Computed values

[HSE06+D3(BJ)] monoclinic Pt₂TaSeS₄Te [No. 8]: average DOS within approximately ±0.4 eV of the Fermi level = 0.139 states/eV per atom
[PBEsol] Hf2TiV2N5 [R3m], C substituting for N (site 1 of 5), 1 in 20: lattice parameter a = 3.059 Å, unit cell dimension c = 36.67 Å, mean dopant–neighbour distance over the 6 closest atoms = 2.170 Å, volume change per atom = 0.663 %
[HISS] Sc2HfNiCu2Al3 [Amm2], (010) surface, 17.9 Å film: average DOS within approximately ±0.2 eV of the Fermi level = 0.394 states/eV per atom
[HSEsol] Li2MgTiO4 [I-4m2], (100) surface, 4.0 Å film: computed smallest direct gap = 5.453 eV
[HISS] tetragonal LaSc₂O₄ (lanthanum scandium oxide) [No. 141]: average DOS within approximately ±0.4 eV of the Fermi level = 0.327 states/eV per atom
[PET-OMat-S (machine-learned potential)] hexagonal Sc-Co-Ga compound Sc₂Co₃Ga [No. 194]: K0 = 125 GPa
[TM] cubic UW₃N₈ (uranium tungsten nitride) [No. 221]: average DOS within approximately ±0.4 eV of the Fermi level = 0.575 states/eV per atom
[PBEsol] (100)-oriented tetragonal Rh-Ni compound RhNi₃ surface [No. 139], 7.1 Å film: mean nearest-neighbor separation = 2.453 Å, film thickness measured between the outermost atomic centers = 5.332 Å, shortest interatomic distance = 2.442 Å
[HSE06] (110)-oriented tetragonal Mo-Rh compound MoRh surface [No. 123], 7.7 Å film: electron work function = 4.47 eV
[PBEsol] tetragonal Pt₅SnP (platinum tin phosphide) [No. 123], neutral missing Pt atom (v_Pt) (11-fold site), 28-atom cell, from the pure elements: formation energy = 0.67 eV
[PBEsol] (001)-oriented tetragonal Co-Al compound Co₈Al surface [No. 139], 5.2 Å film: average DOS within approximately ±0.2 eV of the Fermi level = 1.348 states/eV per atom, near-EF spin polarization = -75.64 %, highest spin magnetic moment among all atomic sites = 1.781 Bohr magnetons
[HISS+SOC] orthorhombic Ru₂YAsP [No. 42]: volume per atom = 16.0 Å^3/atom